First-principles data

Q: What does vdW-DF-cx give for FeAl6Si2 [P-62m]?
A: The near-Fermi-level density of states (DOS, window half-width ≈ 0.4 eV) is 0.371 states/eV per atom.

Task: estimate the HISS+SOC result for WAlO4 [Cmmm].
Answer: near-Fermi-level density of states (DOS, window half-width ≈ 0.4 eV) 0.050 states/eV per atom

Task: estimate the hybrid DFT (HSE06) result for platinum replacing palladium (PtPd) in CaGe2PdRu [I-4m2] (1-in-5 replacement).
Answer: near-Fermi-level density of states (DOS, window half-width ≈ 0.4 eV) 0.263 states/eV per atom

Task: estimate the HISS result for Co4CuFePt6 [Pmm2] (remark: doubtful: the cell isn't fully relaxed).
Answer: near-Fermi-level density of states (DOS, window half-width ≈ 0.4 eV) 0.236 states/eV per atom, spin polarization near the Fermi level -16.38 % and maximum local spin moment 3.583 Bohr magnetons

Task: estimate the r²SCAN+D3(BJ) result for a neutral N vacancy in Na3N [Pm-3m] (32-atom cell).
Answer: near-Fermi-level density of states (DOS, window half-width ≈ 0.4 eV) 0.212 states/eV per atom

Q: What does AM05 give for a neutral ruthenium antisite on the cobalt site (RuCo) (next to 4 Co, 4 Ru and 4 Ta) in Co3Ru3Ta2 [P4mm] (supercell size: 32 atoms)?
A: The near-Fermi-level density of states (DOS, window half-width ≈ 0.4 eV) is 1.119 states/eV per atom.

Task: estimate the TM result for Mo substituting for Zr (14-fold site) in Zr5Si3 [Fmmm] (1 in 20).
Answer: near-Fermi-level density of states (DOS, window half-width ≈ 0.4 eV) 0.895 states/eV per atom

Q: What does DFT-PBEsol give for CaPdZn11 [P-1]?
A: The near-Fermi-level density of states (DOS, window half-width ≈ 0.4 eV) is 0.326 states/eV per atom.